DFT results

Task: estimate the PBEsol+SOC result for InZn3LaEu [P3m1, #156].
Answer: N(E) within ~0.2 eV of EF 1.438 states/eV per atom, largest single-site spin moment (m_max) 6.500 μ_B and largest single-atom μ_orb (magnitude) 0.418 μ_B

Task: estimate the SCAN result for Pt4Ir [I4/m, #87].
Answer: N(E) within ~0.2 eV of EF 1.332 states/eV per atom

Q: What does HSE06 give for AlNbTiC [P6_3mc, #186]?
A: The N(E) within ~0.2 eV of EF is 0.270 states/eV per atom.

Task: estimate the rVV10 result for Nb3TaSe2 [P4mm, #99] (+3% biaxial strain in the (001) plane, other dimensions held).
Answer: N(E) within ~0.2 eV of EF 0.634 states/eV per atom, strain energy Es 33.86 meV/atom and mean in-plane stress σ∥ (positive = tensile) 8.570 GPa

Task: estimate the TM result for AgZrIn [P6_3/mmc, #194] (on the lattice of MgZrAg).
Answer: N(E) within ~0.2 eV of EF 0.703 states/eV per atom

Q: What does HSE12s give for Al5Cu [C2/m, #12]?
A: The N(E) within ~0.2 eV of EF is 0.366 states/eV per atom.

Q: What does HSE06 give for AlMg2Si [Amm2, #38]?
A: The N(E) within ~0.2 eV of EF is 0.195 states/eV per atom and the average Fermi velocity is 9.431 10⁵ m/s.

Q: What does HSE06 give for Ag2CuZr [I-4m2, #119] (on the lattice of ZrAuAg2)?
A: The N(E) within ~0.2 eV of EF is 0.570 states/eV per atom and the average Fermi velocity is 4.528 10⁵ m/s.